DFT results

Task: estimate the HSE03 result for ordered In0.6Ga0.4P (I-4m2) (under uniaxial strain of +1.2% in the [100] direction).
Answer: calculated E_gap 1.3 eV